Computed values

Co₂Rh₃Be₂Al₂ (I4/mmm) | DFT-r2SCAN | formation energy -0.69 eV per atom